First-principles data

1. silicon, gold-carbon pair (Au(Si)–C(Si)), charge 0, spin 1/2, about Cs symmetry, nucleus: Si with 3 Si at 2.35 Å and 1 Au at 2.52 Å, with the most spin: PBEsol on HSE06 geometries net spin on the atom (in its Voronoi cell) 0.212 electrons
2. alpha-quartz silicon dioxide, magnesium-vacancy pair (Mg(Si)–V(O)), charge +1, spin 1/2, about C1 symmetry, nucleus: Si with 4 O at 1.59 to 1.67 Å, 1.67 Å from the atom with the most spin: HSE06 hybrid DFT (remark: HSE06, which gave the structure, may spread the hole too far) net spin on the atom (in its Voronoi cell) -0.010 electrons, net s spin on the atom (in its PAW sphere) -0.004 electrons, net p spin on the atom (in its PAW sphere) -0.010 electrons, net d spin on the atom (in its PAW sphere) -0.001 electrons
3. 4H-SiC (P63mc), N on C's site next to O on C's site, 4H polytype, charge 0, spin 1/2, on the hexagonal site of C and the quasi-cubic site of C, about Cs symmetry, nucleus: Si with 2 C at 1.87 Å and 1 Si at 2.47 Å, with the most spin: PBEsol on HSE06 geometries (remark: this charge is never the stable one) net spin on the atom (in its Voronoi cell) 0.395 electrons
4. β-silicon nitride, phosphorus-phosphorus pair (P(Si)–P(Si)), charge -1, spin 1/2, about C1 symmetry, nucleus: Si with 4 N at 1.73 to 1.76 Å, 2.99 Å from the atom with the most spin: PBEsol on HSE06 geometries (remark: this charge is never the stable one) net spin on the atom (in its Voronoi cell) 0.009 electrons
5. monoclinic hafnium dioxide, fluorine-hydrogen pair (F(O)–H(i)), charge -1, spin 1/2, on the O site with 3 Hf at a mean 2.08 Å, about C1 symmetry, nucleus: F with 1 H at 2.14 Å and 3 Hf at 2.18 to 2.27 Å, part of the defect, 2.19 Å from the atom with the most spin: PBEsol on HSE06 geometries (remark: this charge is never the stable one) net spin on the atom (in its Voronoi cell) 0.007 electrons
6. gallium(III) nitride, boron-vacancy pair (B(Ga)–V(Ga)), charge -1, spin 1, about C1 symmetry, nucleus: Ga with 4 N at 1.92 to 1.95 Å, 3.98 Å from the atom with the most spin: r2SCAN on HSE06 geometries net spin on the atom (in its Voronoi cell) -0.004 electrons